Computed values

RPBE//r2SCAN+rVV10 predicts that the removal of one surface atom as SiBr(g) on Si0.5Ge0.5(100)-(2×1), with one H on each dimer atom, after replacing 6.5 H per nm² by Br (1.23 nm² cell) (remark: not checked against measurements; an upper bound; one random arrangement of the alloy) has a minimum removal energy over the sites sampled, any ligands coming from the surface of 3.99 eV.
HSE06//r2SCAN+rVV10 gives the removal of one surface atom as H2O(g) on initially clean amorphous InGaZnO4 with 15.5 adsorbed H atoms per nm² (simulation cell with a 1.16 nm² cross-section parallel to the surface) (remark: not checked against measurements; a rebuilt layer, which a real surface needn't reach; an upper bound; electrons probably enter the slab's conduction band, so it's sensitive to the cell and method; one patch of a glass that a learned potential made) a minimum removal energy over the sites sampled, any ligands coming from the surface of 1.30 eV.
rev-vdW-DF2//r2SCAN+rVV10 gives the removal of one surface atom as SiF4(g) on initially bare α-quartz SiO2(0001), closed by siloxane bridges, after adsorbing 4.9 HF per nm² (1.44 nm² cell) (remark: not checked against measurements; a rebuilt layer, which a real surface needn't reach; an upper bound) a minimum removal energy over the sites sampled, any ligands coming from the surface of 6.77 eV.
r2SCAN+rVV10 gives the removal of one surface atom as GaBr3(g) on GaN(0001) surface with 3/4 ML OH and 1/4 ML H2O atop Ga, after substitution of Br for 5.7 OH per nm² (simulation cell with a 1.05 nm² cross-section parallel to the surface) (remark: not checked against measurements; a rebuilt layer, which a real surface needn't reach; an upper bound; the polar slab has an unscreened field; the starting surface has a lower form) a minimum removal energy over the sites sampled, any ligands coming from the surface of 4.26 eV.
rev-vdW-DF2//r2SCAN+rVV10 gives the removal of one surface atom as AlCl(g) on initially bare Al(111), after adsorbing 14.5 Cl per nm² (0.83 nm² cell) (remark: not checked against measurements; a rebuilt layer, which a real surface needn't reach; an upper bound) a minimum removal energy over the sites sampled, any ligands coming from the surface of 2.24 eV.
rev-vdW-DF2//r2SCAN+rVV10 gives the removal of one surface atom as SiCl2(g) on Si(100)-(2×1), with one H on each dimer atom, after replacing 3.4 H per nm² by Cl (1.18 nm² cell) (remark: not checked against measurements; an upper bound) a minimum removal energy over the sites sampled, any ligands coming from the surface of 4.99 eV.
rev-vdW-DF2//r2SCAN+rVV10 predicts that the removal of one surface atom as Pd(g) on bare Pd(111) following hydrogen adsorption, 7.6 × 10¹⁴ cm⁻² H added (simulation cell with a 0.79 nm² cross-section parallel to the surface) (remark: not checked against measurements; an upper bound; its electronic state is in doubt; r2SCAN+rVV10's magnetism here may be an artefact) has a minimum removal energy over the sites sampled, any ligands coming from the surface of 4.99 eV.
r2SCAN+rVV10 gives the removal of one surface atom as SiF4(g) on 4H-SiC(0001), with one H on each top Si atom, after adsorbing 6.1 HF per nm² (simulation cell with a 0.98 nm² cross-section parallel to the surface) (remark: not checked against measurements; a rebuilt layer, which a real surface needn't reach; an upper bound; on the hexagonally stacked one of this polytype's two terraces) a minimum removal energy over the sites sampled, any ligands coming from the surface of 3.38 eV.
rev-vdW-DF2//r2SCAN+rVV10 gives the removal of one surface atom as GeBr2(g) on clean p(2×2)-reconstructed Ge(100) surface with asymmetric (buckled) dimers after uptake of 7.8 Br atoms/nm² (simulation cell with a 1.28 nm² cross-section parallel to the surface) (remark: not checked against measurements; a rebuilt layer, which a real surface needn't reach; an upper bound) a minimum removal energy over the sites sampled, any ligands coming from the surface of 0.52 eV.
HSE06//r2SCAN+rVV10 gives the removal of one surface atom as CF2(g) on initially clean diamond(100)-(2×1) with symmetric dimers after adsorption of 19.8 F atoms per nm² (simulation cell with a 1.01 nm² cross-section parallel to the surface) (remark: not checked against measurements; a rebuilt layer, which a real surface needn't reach; an upper bound; r2SCAN+rVV10's magnetism here may be an artefact; this coverage is unstable against its neighbours, or a lower structure was missed) a minimum removal energy over the sites sampled, any ligands coming from the surface of 0.84 eV.
HSE06//r2SCAN+rVV10 predicts that the removal of one surface atom as HfF4(g) on rearranged bare monoclinic HfO2(001) after adsorption of 17.1 HF/nm² (simulation cell with a 1.05 nm² cross-section parallel to the surface) (remark: not checked against measurements; a rebuilt layer, which a real surface needn't reach; an upper bound) has a minimum removal energy over the sites sampled, any ligands coming from the surface of 2.30 eV.
rev-vdW-DF2//r2SCAN+rVV10 predicts that the removal of one surface atom as NH3(g) on AlN(10-10), with one NH2 on each top Al and one H on each top N, after adsorbing 4.3 HF per nm² (simulation cell with a 0.93 nm² cross-section parallel to the surface) (remark: not checked against measurements; an upper bound) has a minimum removal energy over the sites sampled, any ligands coming from the surface of 0.49 eV.